First-principles data

Calculations on an isolated system of one neutral krypton atom and one neutral silver atom (lowest electronic state found, relative to the separate atoms) with scalar-relativistic CCSD(T) (remark: not checked against measurements) yield an interaction energy at a separation of 1.8 Å of 7.018 eV, an interaction energy at a separation of 2 Å of 3.202 eV, an interaction energy at a separation of 2.2 Å of 1.505 eV, an interaction energy at a separation of 2.4 Å of 0.733 eV, an interaction energy at a separation of 2.6 Å of 0.367 eV and an interaction energy at a separation of 2.8 Å of 0.186 eV.
With scalar-relativistic ωB97M-V, we obtain for an isolated pair of neutral Ti and Re atoms (lowest electronic state found, relative to the separate atoms) (remark: not checked against measurements) an interaction energy at a separation of 0.7 Å of 653.7 eV, an interaction energy at a separation of 0.8 Å of 372.2 eV and an interaction energy at a separation of 0.9 Å of 215.4 eV.
Calculations on an isolated system of one neutral technetium atom and one neutral platinum atom (lowest electronic state found, relative to the separate atoms) with scalar-relativistic MP2 (remark: not checked against measurements; lacks spin-orbit coupling, which matters here; less sure, as one determinant describes the pair poorly) yield an interaction energy at a separation of 1.1 Å of 151.1 eV, an interaction energy at a separation of 2 Å of -2.543 eV and an interaction energy at a separation of 2.2 Å of -3.274 eV.
With scalar-relativistic PBE0, we obtain for an isolated system of one neutral argon atom and one neutral palladium atom (lowest electronic state found, relative to the separate atoms) (remark: not checked against measurements) an interaction energy at a separation of 0.25 Å of 8756.0 eV, an interaction energy at a separation of 0.3 Å of 5833.0 eV, an interaction energy at a separation of 0.35 Å of 4011.2 eV, an interaction energy at a separation of 0.4 Å of 2792.5 eV, an interaction energy at a separation of 0.45 Å of 2008.0 eV and an interaction energy at a separation of 0.5 Å of 1483.1 eV.
Calculations on an isolated system of one neutral carbon atom and one neutral gold atom (lowest electronic state found, relative to the separate atoms) with scalar-relativistic LDA (remark: not checked against measurements) yield an interaction energy at a separation of 1.1 Å of 23.87 eV, an interaction energy at a separation of 1.2 Å of 11.95 eV, an interaction energy at a separation of 1.3 Å of 4.676 eV, an interaction energy at a separation of 1.4 Å of 0.298 eV, an interaction energy at a separation of 1.5 Å of -2.238 eV and an interaction energy at a separation of 1.6 Å of -3.604 eV.
Calculations on an isolated system of one neutral nitrogen atom and one neutral mercury atom (lowest electronic state found, relative to the separate atoms) with scalar-relativistic ωB97M-V (remark: not checked against measurements) yield an interaction energy at a separation of 0.5 Å of 883.0 eV, an interaction energy at a separation of 0.6 Å of 489.4 eV, an interaction energy at a separation of 0.7 Å of 279.2 eV, an interaction energy at a separation of 0.8 Å of 164.9 eV, an interaction energy at a separation of 0.9 Å of 100.2 eV and an interaction energy at a separation of 1 Å of 61.94 eV.
With scalar-relativistic MP2, we obtain for an isolated pair of neutral Li and Rh atoms (lowest electronic state found, relative to the separate atoms) (remark: not checked against measurements) an interaction energy at a separation of 0.1 Å of 9135.8 eV, an interaction energy at a separation of 0.125 Å of 6290.9 eV, an interaction energy at a separation of 0.15 Å of 4552.5 eV, an interaction energy at a separation of 0.2 Å of 2670.8 eV, an interaction energy at a separation of 0.25 Å of 1732.8 eV and an interaction energy at a separation of 0.3 Å of 1172.6 eV.
Calculations on an isolated system of one neutral oxygen atom and one neutral rhenium atom (lowest electronic state found, relative to the separate atoms) with scalar-relativistic CCSD(T) (remark: not checked against measurements; lacks spin-orbit coupling, which matters here) yield an interaction energy at a separation of 0.8 Å of 145.1 eV, an interaction energy at a separation of 0.9 Å of 80.88 eV, an interaction energy at a separation of 1 Å of 44.57 eV, an interaction energy at a separation of 1.1 Å of 22.73 eV, an interaction energy at a separation of 1.2 Å of 9.674 eV and an interaction energy at a separation of 1.3 Å of 2.012 eV.
With scalar-relativistic ωB97M-V, we obtain for an isolated system of one neutral cadmium atom and one neutral bismuth atom (lowest electronic state found, relative to the separate atoms) (remark: not checked against measurements) an interaction energy at a separation of 0.9 Å of 545.8 eV, an interaction energy at a separation of 1 Å of 349.6 eV and an interaction energy at a separation of 1.1 Å of 226.1 eV.
With scalar-relativistic PBE0, we obtain for an isolated system of one neutral copper atom and one neutral lutetium atom (lowest electronic state found, relative to the separate atoms) (remark: not checked against measurements) an interaction energy at a separation of 0.35 Å of 7354.1 eV, an interaction energy at a separation of 0.4 Å of 4938.1 eV, an interaction energy at a separation of 0.45 Å of 3429.0 eV, an interaction energy at a separation of 0.5 Å of 2449.3 eV, an interaction energy at a separation of 0.6 Å of 1311.6 eV and an interaction energy at a separation of 0.7 Å of 711.1 eV.
Calculations on an isolated pair of neutral Rh and Ag atoms (lowest electronic state found, relative to the separate atoms) with scalar-relativistic Hartree-Fock (remark: not checked against measurements) yield an interaction energy at a separation of 1.4 Å of 41.98 eV, an interaction energy at a separation of 1.5 Å of 28.32 eV, an interaction energy at a separation of 1.6 Å of 19.31 eV, an interaction energy at a separation of 1.8 Å of 8.540 eV, an interaction energy at a separation of 2 Å of 3.381 eV and an interaction energy at a separation of 2.2 Å of 1.072 eV.
With scalar-relativistic LDA, we obtain for an isolated system of one neutral lithium atom and one neutral scandium atom (lowest electronic state found, relative to the separate atoms) (remark: not checked against measurements) an interaction energy at a separation of 0.3 Å of 678.5 eV, an interaction energy at a separation of 0.35 Å of 470.6 eV, an interaction energy at a separation of 0.4 Å of 335.6 eV, an interaction energy at a separation of 0.45 Å of 246.2 eV, an interaction energy at a separation of 0.5 Å of 185.9 eV and an interaction energy at a separation of 0.6 Å of 113.8 eV.
Calculations on an isolated system of one neutral niobium atom and one neutral tungsten atom (lowest electronic state found, relative to the separate atoms) with scalar-relativistic r2SCAN (remark: not checked against measurements) yield an interaction energy at a separation of 0.8 Å of 608.2 eV, an interaction energy at a separation of 0.9 Å of 360.4 eV and an interaction energy at a separation of 1 Å of 214.4 eV.
With scalar-relativistic PBE0, we obtain for an isolated system of one neutral rhodium atom and one neutral hafnium atom (lowest electronic state found, relative to the separate atoms) (remark: not checked against measurements) an interaction energy at a separation of 0.35 Å of 10744.7 eV, an interaction energy at a separation of 0.4 Å of 7338.4 eV, an interaction energy at a separation of 0.45 Å of 5104.6 eV, an interaction energy at a separation of 0.5 Å of 3578.9 eV, an interaction energy at a separation of 0.6 Å of 1892.3 eV and an interaction energy at a separation of 0.7 Å of 1071.4 eV.
With scalar-relativistic MP2, we obtain for an isolated system of one neutral selenium atom and one neutral bromine atom (lowest electronic state found, relative to the separate atoms) (remark: not checked against measurements) an interaction energy at a separation of 2 Å of -1.623 eV and an interaction energy at a separation of 2.2 Å of -2.348 eV.
With scalar-relativistic CCSD(T), we obtain for an isolated system of one neutral cobalt atom and one neutral hafnium atom (lowest electronic state found, relative to the separate atoms) (remark: not checked against measurements; lacks spin-orbit coupling, which matters here) an interaction energy at a separation of 1.3 Å of 21.66 eV, an interaction energy at a separation of 1.4 Å of 10.80 eV, an interaction energy at a separation of 1.5 Å of 4.580 eV and an interaction energy at a separation of 1.6 Å of 1.061 eV.
With scalar-relativistic LDA, we obtain for an isolated pair of neutral Se atoms (lowest electronic state found, relative to the separate atoms) (remark: not checked against measurements) an interaction energy at a separation of 0.25 Å of 11655.6 eV, an interaction energy at a separation of 0.3 Å of 7508.0 eV, an interaction energy at a separation of 0.35 Å of 5012.0 eV, an interaction energy at a separation of 0.4 Å of 3501.9 eV, an interaction energy at a separation of 0.45 Å of 2496.3 eV and an interaction energy at a separation of 0.5 Å of 1821.4 eV.
With scalar-relativistic PBE0, we obtain for an isolated system of one neutral vanadium atom and one neutral gallium atom (lowest electronic state found, relative to the separate atoms) (remark: not checked against measurements) an interaction energy at a separation of 0.25 Å of 7728.1 eV, an interaction energy at a separation of 0.3 Å of 5004.9 eV, an interaction energy at a separation of 0.35 Å of 3427.9 eV, an interaction energy at a separation of 0.4 Å of 2442.6 eV, an interaction energy at a separation of 0.45 Å of 1699.2 eV and an interaction energy at a separation of 0.5 Å of 1199.1 eV.
Calculations on an isolated pair of neutral Mo and Lu atoms (lowest electronic state found, relative to the separate atoms) with scalar-relativistic Hartree-Fock (remark: not checked against measurements) yield an interaction energy at a separation of 1.4 Å of 36.22 eV, an interaction energy at a separation of 1.5 Å of 23.99 eV, an interaction energy at a separation of 1.6 Å of 15.90 eV, an interaction energy at a separation of 1.8 Å of 7.458 eV, an interaction energy at a separation of 2 Å of 4.212 eV and an interaction energy at a separation of 2.2 Å of 2.302 eV.
Calculations on an isolated system of one neutral antimony atom and one neutral tungsten atom (lowest electronic state found, relative to the separate atoms) with scalar-relativistic r2SCAN (remark: not checked against measurements; lacks spin-orbit coupling, which matters here) yield an interaction energy at a separation of 1.8 Å of 7.839 eV, an interaction energy at a separation of 2 Å of 0.946 eV, an interaction energy at a separation of 2.2 Å of -1.812 eV and an interaction energy at a separation of 2.4 Å of -2.626 eV.
Calculations on an isolated system of one neutral antimony atom and one neutral lanthanum atom (lowest electronic state found, relative to the separate atoms) with scalar-relativistic Hartree-Fock (remark: not checked against measurements) yield an interaction energy at a separation of 0.35 Å of 10271.2 eV, an interaction energy at a separation of 0.4 Å of 7160.8 eV, an interaction energy at a separation of 0.45 Å of 5128.2 eV, an interaction energy at a separation of 0.5 Å of 3760.5 eV, an interaction energy at a separation of 0.6 Å of 2075.0 eV and an interaction energy at a separation of 0.7 Å of 1249.7 eV.
With scalar-relativistic r2SCAN, we obtain for an isolated pair of neutral Si and Ge atoms (lowest electronic state found, relative to the separate atoms) (remark: not checked against measurements) an interaction energy at a separation of 1.8 Å of -0.999 eV and an interaction energy at a separation of 2 Å of -2.724 eV.
Calculations on an isolated system of one neutral oxygen atom and one neutral sodium atom (lowest electronic state found, relative to the separate atoms) with scalar-relativistic LDA (remark: not checked against measurements) yield an interaction energy at a separation of 0.7 Å of 73.52 eV, an interaction energy at a separation of 0.8 Å of 44.75 eV, an interaction energy at a separation of 0.9 Å of 28.87 eV, an interaction energy at a separation of 1 Å of 19.36 eV, an interaction energy at a separation of 1.1 Å of 12.50 eV and an interaction energy at a separation of 1.2 Å of 7.024 eV.
Calculations on an isolated system of one neutral argon atom and one neutral barium atom (lowest electronic state found, relative to the separate atoms) with scalar-relativistic r2SCAN (remark: not checked against measurements) yield an interaction energy at a separation of 2 Å of 6.600 eV, an interaction energy at a separation of 2.2 Å of 3.348 eV, an interaction energy at a separation of 2.4 Å of 1.674 eV, an interaction energy at a separation of 2.6 Å of 0.843 eV, an interaction energy at a separation of 2.8 Å of 0.447 eV and an interaction energy at a separation of 3 Å of 0.265 eV.